| Crystal | Case | Functional | Remark | Shortest Mo–Si bond length between adsorbate and surface [Å] | Maximum Mo-C bond length within the adsorbate [Å] | Maximum C-C bond length within the adsorbate [Å] | Maximum Mo-H bond length within the adsorbate [Å] |
|---|---|---|---|---|---|---|---|
| MoH2Cp2 adsorbed on Si-terminated tetragonal MoSi2(112) precovered with 15.7 Si per nm² | 1.65 nm² surface supercell | rev-vdW-DF2 | the surface itself rearranges; the layer rearranges into a lower form than its reference; an adsorbed state may be short-lived; the search may have missed a lower arrangement of the layer; the layer is metastable | 2.68 | 2.35 | 1.44 | 1.71 |